Calculated properties

HISS predicts that O_i near the SiO2/4H-SiC interface, polar (0001) and (000-1) faces (d = 0.6 Å into a-SiO2, interface 2 (4H-SiC C face, (000-1)), 2Si bonded at charge 0, 2Si bonded at charge -2) (remark: one site in one model; includes a wider rearrangement of the stack; its rebonding leaves an atom further out short of a bond; the defect moves or rebonds away from this site; not converged with the cell's size; the same calculation in HSE06 missed its lab check) has a defect level (0/-2) above EV of 4H-SiC of 3.18 eV.

TASK gives a near-interface carbon interstitial in Al2O3/4H-SiC(0001) (0.5 Å inside the a-Al2O3 layer from interface 2, the (000-1) C face of 4H-SiC, (1 C, 3 Si) bonding in the +2 charge state, (2 Al, 1 C, 1 Si) in the -4 charge state) (remark: one site in one model; a metastable level in HSE06; includes a wider rearrangement of the stack; involves a charge that breaks a bond of the interface's own; not converged with the cell's size; the same calculation in HSE06 missed its lab check) a defect level (0/-1) above EV of 4H-SiC of 1.66 eV and a defect level (-1/-2) above EV of 4H-SiC of 0.32 eV.